When a defect pair of Ga at the Si position and a C interstitial in 4H-SiC (4H polytype, charge 0, spin 1/2, on the quasi-cubic site of Si, about Cs symmetry) is calculated with HSE, the net spin on all the C atoms is 0.78 electrons, the net spin on all the Ga atoms is 0.00 electrons and the net spin on all the Si atoms is 0.23 electrons.
When a defect pair of a substitutional Mg impurity and a C vacancy in cubic diamond (C) (charge +1, spin 3/2, about C2h symmetry) is calculated with r²SCAN on HSE06 geometries (remark: a state with opposed spins is lower; the ground state is unsure), the net spin on all the C atoms is 2.86 electrons and the net spin on all the Mg atoms is 0.14 electrons.